{"compound": "a rearranged form of amorphous Al2O3 with F, after adsorbing 3.6 HF per nm²", "system": "1.11 nm² cell", "method": "r²SCAN+rVV10", "remark": "a rebuilt layer, which a real surface needn't reach; from a provisional projection; one patch of a glass that a learned potential made", "average ICOHP of the F-Al bonds for added F coordinated to 1 Al [eV]": -7.37, "average F–Al ICOBI of added F atoms coordinated to 1 Al": 0.59}